Computed values

Q: What does r2SCAN+U give for Sr3Co2CmO8 (Cm)?
A: The states at Fermi level with spin-orbit coupling is 0.08 per eV per atom.

Q: What does r2SCAN+rVV10 give for C15H12O2 (P21)?
A: The bulk over shear modulus is 2.35, the longitudinal sound speed is 3.69 km/s, the transverse sound speed is 1.92 km/s, the mean sound speed is 2.15 km/s, the Debye temperature is 307 K and the minimum lattice thermal conductivity is 0.96 W/(m K).

Q: What does r²SCAN give for Al2CuMn (P4/mmm)?
A: The electrons per atom (filled shells, Mn 3d) is 5.9, the band centre from the Fermi level (filled shells, Mn 3d) is -2.46 eV, the electrons per atom (filled shells, Cu 3d) is 9.7, the band centre from the Fermi level (filled shells, Cu 3d) is -4.23 eV, the electrons per atom (filled shells, Al 3p) is 2.5 and the band centre from the Fermi level (filled shells, Al 3p) is -4.26 eV.

Q: What does r²SCAN give for Ru2MnV3 (P4/mmm)?
A: The plasma frequency is 4.91 eV, the rms Fermi velocity is 3.79 ×10⁵ m/s, the resistivity times mean free path is 8.37 ×10⁻¹⁶ Ω m², the lowest plasma frequency is 4.10 eV, the highest plasma frequency is 5.27 eV and the resistivity times mean free path along best axis is 7.21 ×10⁻¹⁶ Ω m².

Q: What does HSE give for SnTlCsO3 (C2/c)?
A: The theoretical band gap is 3.14 eV.

Q: What does r2SCAN+rVV10 give for AgLa2Sb4 (P-4m2)?
A: The plasma frequency is 4.63 eV, the rms Fermi velocity is 7.59 ×10⁵ m/s, the resistivity times mean free path is 19.4 ×10⁻¹⁶ Ω m², the lowest plasma frequency is 1.80 eV, the highest plasma frequency is 5.52 eV and the resistivity times mean free path along best axis is 13.9 ×10⁻¹⁶ Ω m².

Q: What does r²SCAN give for Cu3Pt5 (Cmmm)?
A: The mean Bader basin volume (Pt) is 16.3 Å³ and the mean Bader basin volume (Cu) is 10.1 Å³.

Q: What does r2SCAN+rVV10 give for La4GePSe2 (P2/m)?
A: The states at the Fermi level is 0.27 per eV per atom.

Task: estimate the r²SCAN result for Au4Cu2Pd5 (C2/m).
Answer: energy of formation -0.09 eV/atom

Q: What does r2SCAN+U+rVV10 give for Rb2FeSnCl6 (Immm)?
A: The mean electron mass is 2.00 m_e.

Q: What does r²SCAN give for IrMgP (P21/c)?
A: The permittivity at 633 nm (ε1) is 8.6 and the permittivity at 633 nm (ε2) is 17.

Task: estimate the r2SCAN+rVV10 result for CdSr2SbP (Cmc21).
Answer: field gradient Vzz (P) -5.88 ×10²¹ V/m² and field gradient's asymmetry (P) 0.69

Q: What does HSE give for WSnF5 (C2/c)?
A: The theoretical least direct gap is 2.86 eV.

Task: estimate the r²SCAN result for AlPd5Si (P4/mmm).
Answer: energy of formation -0.68 eV/atom

Q: What does r²SCAN give for MnGe2 (I4/mcm)?
A: The resistivity times mean free path along worst axis is 14.5 ×10⁻¹⁶ Ω m².

Task: estimate the r²SCAN result for Ir3Nb2Mg2 (R-3m).
Answer: states at Fermi level with spin-orbit coupling 0.33 per eV per atom and cohesive energy with spin-orbit coupling 5.53 eV/atom

Task: estimate the HSE result for BaTlPSe4 (P21/m).
Answer: theoretical least direct gap 2.02 eV, theoretical band gap with spin-orbit coupling 1.93 eV and theoretical least direct gap with spin-orbit coupling 1.96 eV

Q: What does r2SCAN+rVV10 shifted to the HSE06 gap give for MgNaRbCl4 (P21/m)?
A: The onset of direct absorption at 1 per μm is 6.38 eV, the theoretical onset above band gap is 0.11 eV, the onset of direct absorption at 10 per μm is 7.31 eV, the direct absorption at 589 nm is 0.00 per μm and the efficiency of an ideal solar cell 0.5 μm thick by direct absorption is 0.0 %.

Q: What does r²SCAN give for RuNiV2 (P4/mmm) (remark: metallic, and in good metals electrons carry most of the heat)?
A: The bulk over shear modulus is 2.72, the longitudinal sound speed is 6.14 km/s, the transverse sound speed is 3.05 km/s, the mean sound speed is 3.43 km/s, the Debye temperature is 438 K and the minimum lattice thermal conductivity is 1.3 W/(m K).

Task: estimate the r²SCAN result for Ta2Nb3Mo3 (Immm).
Answer: interband ε2 (0.5 eV) 112, interband ε2 (0.75 eV) 49, interband ε2 (1 eV) 29, interband ε2 (1.25 eV) 26, interband ε2 (1.5 eV) 28 and interband ε2 (2 eV) 25

Task: estimate the r²SCAN result for Ga3Pt4La2Ca (P-4m2).
Answer: states at the Fermi level 0.66 per eV per atom

Q: What does r2SCAN+rVV10 give for C12H9Cl4NO (P-1)?
A: The field gradient Vzz (O) is 14.8 ×10²¹ V/m², the field gradient's asymmetry (O) is 0.53, the quadrupole coupling size (O) is 9.17 MHz, the highest NQR line (O) is 2.62 MHz, the field gradient Vzz (N) is -7.32 ×10²¹ V/m² and the field gradient's asymmetry (N) is 0.35.

Q: What does r²SCAN give for Pt3Zr5 (P63/mcm)?
A: The energy of formation is -0.90 eV/atom.

Task: estimate the r²SCAN result for Hf5Si3 (P63/mcm).
Answer: bulk modulus 147 GPa